| formula | system | functional | remark | result |
|---|---|---|---|---|
| amorphous In-Ga-Zn oxide (In:Ga:Zn = 10:1:1) | O atom (neighbours Zn at 1.99 Å (which has 4 O), In at 2.10 Å (6 O), In at 2.11 Å (6 O), In at 2.21 Å (4 O); 2.76 Å from the defect) at an O vacancy holding one H (charge -1; as H on metal; the missing O was bonded to 4 In; nearest metals In at 2.0 Å, In at 2.0 Å, In at 2.5 Å, In at 2.5 Å and Zn at 3.4 Å) | HSE06 on r²SCAN geometries | such values missed their lab check; a learned potential made the glass; it may ionize in a larger cell; metals trap two of the electrons, and in HSE06 such forms are almost never as stable as charge +1 | ¹⁷O quadrupole coupling C_Q (eQV_zz/h) 1.79 MHz; asymmetry η<sub>Q</sub> of the quadrupole coupling tensor 0.32 |
| Si<sub>2</sub>Cl<sub>6</sub>* dissociation to SiCl<sub>2</sub>SiCl<sub>3</sub>* + Cl* on the (111) face of Si-terminated CoSi<sub>2</sub> carrying 3.4 acetylacetonate per nm² | 1.49 nm² cell, acac: acetylacetonate | harmonic transition-state theory on optB88-vdW//rev-vdW-DF2 | the same calculation in rev-vdW-DF2 missed its lab check on clean surfaces' barriers; the layer has a lower arrangement that the search missed; counts from the reactant's rearranged layer; the top may be too high, as its layer is in a higher form than the reactant's; the barrier may be too low, as DFT didn't follow the whole path; may be too fast, as any rise to the separated fragments isn't counted | common logarithm of the reaction probability per surface collision from the gas phase at 300 °C, layer blocking not included -2.9 |
| Cl-terminated m-HfO<sub>2</sub>(-111) (9.2 Cl nm⁻²) | reaction Hf* + CNCH3(g) → Hf(CNCH3)* at a top Hf atom (originally bonded to 4 O and 3 Cl), cell area 1.31 nm² | r²SCAN+rVV10 | not checked against measurements; includes the strain of a crowded layer; may include a rearrangement of the surface | reaction energy of the ligand's uptake -1.46 eV |
| a-InGaZnO<sub>4</sub> model prepared by cooling at 270 K/ps | O atom (neighbours Zn at 2.07 Å (which has 4 O), In at 2.12 Å (6 O), In at 2.15 Å (6 O), In at 2.17 Å (5 O)), undefected host, quenched structure no. 5, broadening width 1 eV, energies corrected to reproduce the experimental peak in ZnO | r²SCAN with a full core hole | such values missed their lab check; a learned potential made the glass | E<sub>onset</sub> (O K-edge, σ = 0.25 Mb) 531.80 eV; centroid energy of the O K-edge absorption spectrum between 528 and 548 eV 538.32 eV; E<sub>peak</sub> (O K-edge XAS, peak 1 of 3) 533.7 eV; energy of the 2nd of 3 maxima in the oxygen K-edge X-ray absorption spectrum 537.2 eV; O K-edge XAS peak energy E<sub>peak</sub> (3rd of 3) 539.9 eV |
| zinc-blende Si<sub>0.5</sub>Ge<sub>0.5</sub> | iron on the silicon site, an ordered alloy, charge -1, spin 5/2, about Td symmetry, nucleus: Si with 4 Ge at 2.39 to 2.40 Å, 7.85 Å from the atom with the most spin, mean of 12 alike | r²SCAN on HSE06 geometries | the ground state is unsure | spin-up minus spin-down electron count in the atom's Voronoi cell 0.010 electrons |
| MoO<sub>2</sub>Cl<sub>2</sub> adsorbate on bixbyite In<sub>2</sub>O<sub>3</sub>(111) bearing 10.1 F per nm² from fluorination | adsorbed as the whole molecule, 0.56 per square nanometre | ωB97M-V//r²SCAN+rVV10 | not checked against measurements; one of several forms of this termination; at best metastable, as a reacted form is lower in r2SCAN+rVV10 | E<sub>ads</sub> (negative for stable adsorption) -1.68 eV |
| amorphous In-Ga-Zn-O (In:Ga:Zn = 1:1:2) | O atom (of a hydroxyl; neighbours Ga at 1.90 Å (which has 4 O), Zn at 2.07 Å (5 O); H at 0.978 Å; 0.98 Å from the defect) at interstitial H (charge +1; as a hydroxyl; nearest metals Ga at 2.4 Å, Zn at 2.6 Å, Zn at 2.8 Å, Ga at 2.8 Å and In at 3.0 Å), 1 eV broadening applied, energy calibrant: measured ZnO peak | r²SCAN with a full core hole | such values missed their lab check; a learned potential made the glass | E<sub>onset</sub> (O K-edge, σ = 0.25 Mb) 534.06 eV; centroid energy of the O K-edge absorption spectrum between 528 and 548 eV 539.12 eV; energy position E<sub>max</sub> of the only O K-edge XAS maximum 537.2 eV |
| homogeneous gas-phase silylation step MoO<sub>2</sub>I<sub>2</sub> + SiHCl<sub>3</sub> → MoO<sub>2</sub>(SiCl<sub>3</sub>)I + HI | - | PBE0-D3(BJ)//ωB97X-D3(BJ) | not checked against measurements; a species has a lower, rearranged form | Δ<sub>r</sub>H(298 K) 113.6 kJ mol⁻¹ |